Calculated properties

* RbMgHF2 in No. 194: r2SCAN+rVV10 net moment 0.00 μB/atom